monoclinic Si7C [Pm] | r²SCAN | average first-shell bond length around the Si site 2.257 Å
TaSi2 [C2/m] | r²SCAN | average first-shell bond length around the Si site 2.656 Å
monoclinic Si2H8NO2P [P2_1/c] | HSE06+D3 | average first-shell bond length around the Si site 1.481 Å
Y3Co2Si3 [C2/m] | r²SCAN | average first-shell bond length around the Si site 2.907 Å
monoclinic Cr2Y2Si3 [C2/m] | r²SCAN | average first-shell bond length around the Si site 2.464 Å
monoclinic MgCa3Si6 [Pm] | r²SCAN | average first-shell bond length around the Si site 2.420 Å
monoclinic ZnSi2O5 [C2/c] | r²SCAN | average first-shell bond length around the Si site 1.721 Å
Si6H18F2N2Pd [C2/m] | r2SCAN+rVV10 | average first-shell bond length around the Si site 1.485 Å
La3Al15Si5O37 [Cc] | HSE06 | average first-shell bond length around the Si site 1.853 Å